First-principles data

| Crystal | Space group | Theory | Cell volume per atom [Å³/atom] |
|---|---|---|---|
| LaRhF6 | Fm-3m | r2SCAN meta-GGA | 19.8 |
| BaUCl6 | R-3 | r2SCAN+U | 34.0 |
| AgTi₂S₄ | Fd3̄m | r2SCAN meta-GGA | 19.6 |
| NdPdZn | P6̄2m | r2SCAN meta-GGA | 20.8 |
| HfRh2Al5 | I4/mmm | r2SCAN meta-GGA | 15.3 |
| CrCo₄Ga₃ | P4/mmm | r2SCAN meta-GGA | 11.6 |
| VWPd₆ | P6̄m2 | r2SCAN meta-GGA | 14.7 |
| C₃₀H₃₂N₄O₂S₂ | P1̄ | r2SCAN+rVV10 | 9.2 |